Computed values

| formula | symmetry | case | functional | work function φ [eV] |
|---|---|---|---|---|
| TaMoS$_{4}$ | Pmmn | two-dimensional crystal, layer number N = 1 | r2SCAN+rVV10 | 6.11 |